Crystal; Space group; Case; Theory; Remark; Result
Sc2TaNbO8; I-4; -; AK13; -; hole effective mass (harmonic mean over directions) 2.072 m₀
MgZr3Co3Ru; Cm; -; PBEsol; -; net magnetic moment μ 0.1 μB/atom
Lu₂Ba₃O₆(101) surface; I4/mmm; 8.4 Å film; PBEsol; -; electron affinity χ 1.4 eV
Zn₂HfSc(110) surface; Fm-3m; 6.9 Å film; HISS; doubtful: it includes the strain energy of another functional's geometry; specific surface energy 1.7 J m-2
Rh₄MoZr₅(110) surface; P4/mmm; 4.7 Å film; vdW-DF2; -; work function Φ 3.5 eV
SnCa₃; P6₃/m; neutral Sn vacancy (V_Sn), 24-atom cell; r²SCAN+D3(BJ)-ATM+SOC; -; density of states within about 0.4 eV of the Fermi energy 0.623 states/eV per atom
Co₂VSi₃; R3m; -; optB86b-vdW; -; density of states within about 0.2 eV of the Fermi energy 0.473 states/eV per atom
AlLaCa₂N; P4/mmm; -; r2SCAN; -; "a-axis lattice constant 4.938 angstrom; cell length c 5.027 angstrom"
double perovskite La₂LiSbO₆; -; neutral Li vacancy (V_Li), 40-atom cell, from the pure elements; r2SCAN; -; formation enthalpy 5.6 eV
NaAgF2; R-3m; (100) surface, 13.6 Å film; HISS+SOC; -; calculated bandgap energy 4.2 eV
TlNa₂PS₄(100) surface; I-42m; 3.5 Å film; r²SCAN+rVV10; -; electron affinity χ 3.6 eV
GaZnFe₄(110) surface; C2/m; 14.0 Å film; PBEsol; -; specific surface energy 2.7 J m-2
Y₂Fe₂CSn₂(010) surface; C2/m; 6.1 Å film; HSE06; -; net magnetic moment μ 0.7 μB/atom
SnGa₂Mn₂(0001) surface; P-3m1; 5.0 Å film; PBEsol; -; work function Φ 4.7 eV
HgCs₄P₂(11-20) surface; R-3m; 6.1 Å film; r2SCAN; -; electron affinity χ 0.8 eV
In₂AgAu₆Sb; Cm; neutral Au vacancy (V_Au) (next to 1 Ag, 5 Au, 3 In and 1 Sb), 30-atom cell, from the pure elements; HSE06; doubtful: it includes the strain energy of another functional's geometry; formation enthalpy 0.4 eV
W₄B₃; -; (010) film, about 8 Å thick; PBEsol; -; work function Φ 4.7 eV
SrCaZn2O4; Pmn21; -; MACE-MPA-0 (machine-learned potential); -; bulk modulus B 79 GPa
Ag₃MnSe₄(100) surface; I-42m; 8.8 Å film; AM05; doubtful: it includes the strain energy of another functional's geometry; specific surface energy 0.1 J m-2
calcium hydride fluoride (CaHF); F-43m; -; LDA; -; volume 13 Å³ per atom
GeBi2Se4; Cm; -; HSE03; -; calculated bandgap energy 0.4 eV
W3Cr2; P4/mmm; (110) surface, 6.4 Å film; HSE06; -; work function Φ 4.9 eV
Al₃Co₂Ru; P4/mmm; neutral Al vacancy (V_Al) (8-fold site), 24-atom cell; PBEsol; -; density of states within about 0.4 eV of the Fermi energy 0.803 states/eV per atom
Y₂CaSe₄; P2/m; Te-on-Se substitution (Te_Se) (5-fold site), 1 in 16; r²SCAN+rVV10; -; "calculated max. energy gap near EF 1.506 eV; calculated energy of the lowest unoccupied state relative to the highest occupied state 1.506 eV"
VTi₃GeSi₇; P2; neutral Ti vacancy (Vac_Ti) (next to 2 Ge, 8 Si and 4 Ti), 36-atom cell, from the pure elements; PBEsol; -; formation enthalpy 3.9 eV
Cs₂N₃Br(100) surface; P4/mbm; 12.5 Å film; r2SCAN; -; calculated smallest valence-to-conduction band gap at the same k-point 4.549 eV
Cd7HgS7Se; R3m; -; LDA; -; calculated energy of the lowest unoccupied state relative to the highest occupied state 0.025 eV
GaInAs₂(11-20) surface; R-3m; 3.9 Å film; PBEsol; doubtful; density of states within about 0.2 eV of the Fermi energy 0.295 states/eV per atom
Al₂Cu₄HfSr; P-6m2; neutral Hf on the Cu site (Hf_Cu) (11-fold site), 32-atom cell; PBEsol; -; density of states within about 0.4 eV of the Fermi energy 0.544 states/eV per atom
SnHgBaS₄; Ama2; neutral Sn on the Hg site (Sn_Hg), 28-atom cell; r2SCAN; -; "average displacement of first-nearest-neighbor atoms away from the defect site 0.113 angstrom; maximum change in position of a host atom 0.294 angstrom"
Mg2B; C2/m; -; PBEsol; doubtful: it relaxed to a cell whose proportions differ from the given one's by over 8%; volume 16 Å³ per atom
PdSeS; P3m1; sheet, 1 layer; rev-vdW-DF2; doubtful; electron affinity χ 4.8 eV